Calculated properties

formula & case & theory & remark & result \\
\hline
amorphous Ta72Si17Ba11 oxide & - & r2SCAN with HSE06's shift & a learned potential made the glass & calculated optical band gap (Tauc) 4.774 eV; refractive index (633 nm) 1.949 \\
amorphous Ti67Zr20Ta13 oxide & - & r2SCAN+rVV10 & a learned potential made the glass & optical dielectric constant 5.26; ε(0) 26.7 \\
glassy Si–C–H (60 at.% Si, 13 at.% C and 27 at.% H, mass density 1.908 g cm⁻³) & - & r2SCAN+rVV10 & a learned potential made the glass; the alloy has partly unmixed; this method failed its lab check; its conductivities tend to be low & AF thermal conductivity at 100 K 0.319 W m-1 K-1; AF thermal conductivity at 150 K 0.412 W m-1 K-1; AF thermal conductivity at 200 K 0.465 W m-1 K-1; AF thermal conductivity at 250 K 0.497 W m-1 K-1; AF thermal conductivity at 400 K 0.539 W m-1 K-1; AF thermal conductivity at 500 K 0.550 W m-1 K-1 \\
glassy In$_{0.44}$Zn$_{0.29}$Ga$_{0.27}$O$_{1.355}$ & - & r2SCAN with HSE06's shift & a learned potential made the glass & refractive index (633 nm) 2.054 \\
glassy O$_{0.7143}$Ta$_{0.2857}$ & In substituting for Ta, average over sites & HSE06 & this method failed its lab check; a learned potential made the glass & Hubbard correlation energy U_eff of the center with charge -3 -0.86 eV \\
glassy Ge$_{48}$S$_{15}$Te$_{37}$ & - & r2SCAN+rVV10 & a learned potential made the glass; its conductivities tend to be high & minimum thermal conductivity κ$_{min}$ at 300 K from the Cahill model 0.34 W m-1 K-1; high-temperature minimum thermal conductivity (Cahill model) 0.35 W m-1 K-1; speed of sound (longitudinal) 2.77 km s⁻¹; transverse sound velocity v$_t$ 1.53 km s⁻¹ \\
melt-quenched amorphous Al$_{29}$W$_{71}$ & - & r2SCAN & a learned potential made the glass; some cells are partly ordered & density d 14.4 g cm⁻³ \\
amorphous C90H10 at 2.588 g/cm³ & - & r2SCAN+rVV10 & a learned potential made the glass & minimum thermal conductivity κ$_{min}$ at 300 K from the Cahill model 1.9 W m-1 K-1; high-temperature minimum thermal conductivity (Cahill model) 4.4 W m-1 K-1; speed of sound (longitudinal) 13.3 km s⁻¹; transverse sound velocity v$_t$ 7.77 km s⁻¹ \\